Calculated properties

At the HISS level, a regular Si atom (as a self-trapping site) near the interface of monoclinic HfO2(001) on amorphous SiO2 (0.6 Å into the amorphous SiO2 from interface 1, at a site bonded to 4 O) (remark: one site in one model; the carrier is trapped on other atoms nearby; the same calculation in HSE06 missed its lab check) shows a transition level above valence band of monoclinic HfO2 (+2/0) of 1.64 eV.